Computed values

We ran r²SCAN+rVV10 with HSE06 band edges on a c-BN(110)/monoclinic HfZrO4(10-2) [ferroelectric hafnia (210)] junction, lattice match 2 and found that its barrier height for holes going from BN to HfZrO4 is 1.04 eV and its barrier height for electrons going from HfZrO4 to BN is 1.11 eV.

When the bcc W(110)/ferroelectric orthorhombic ZrO2(110) interface, lattice match 2 is calculated with r²SCAN+rVV10 (remark: this method failed a lab check: work of separation), the interfacial work of separation is 2.14 J m⁻².

We ran r²SCAN+rVV10 on the trigonal CaMg2Bi2(0001)/tetragonal InGaAs2(001) [zincblende (100)] interface, lattice match 2 and found that its interfacial work of separation is 1.08 J m⁻², its shortest nearest-neighbour distance across the interface is 2.55 angstrom and its interface dipole potential is -0.534 eV.

When the hexagonal Zr(10-10)/perovskite YCrO3(110) interface is calculated with r²SCAN+rVV10 (remark: this method failed a lab check: work of separation), the interfacial work of separation is 3.38 J m⁻².